Simulation summary

* α-quartz SiO2 (P3221), As on Si's site next to Mg on Si's site, charge 0, spin 1/2, about C1 symmetry, nucleus: O with 1 Si at 1.61 Å and 1 Mg at 1.87 Å, 2.57 Å from the atom with the most spin: r2SCAN on HSE06 geometries (remark: HSE06, which gave the structure, may spread the hole too far) nuclear quadrupole coupling constant of ¹⁷O -5.89 MHz, Voronoi atomic spin population ρ 0.386 electrons